Ga3Al2P5 [C2], (100) facet, slab thickness = 4.3 Å
functional: PBEsol
theoretical smallest direct gap: 0.863 eV